Q: What does r²SCAN+SOC give for the (11-20) surface of BaSc2S3 (P-3m1) (5.7 Å film)?
A: The work function φ is 2.26 eV.

Q: What does r²SCAN+rVV10 give for a (10-10)-oriented surface of La3Pt2NiIn3 (P-62m) (13.1 Å film)?
A: The work function φ is 2.84 eV.